{"compound": "a single Mo adatom on Cu(100) with a quarter monolayer of I", "method": "r2SCAN+rVV10", "remark": "this method missed its lab check on metal adatoms; the added element's arrangement is assumed", "adsorption energy from the free atom (negative if bound) [eV]": -3.048}
{"compound": "a single Ru adatom on one layer of pseudomorphic Ir on Ru(0001)", "method": "r2SCAN+rVV10", "remark": "this method missed its lab check on metal adatoms; functionals disagree on its spin; the added element's arrangement is assumed", "adsorption energy from the free atom (negative if bound) [eV]": -4.899}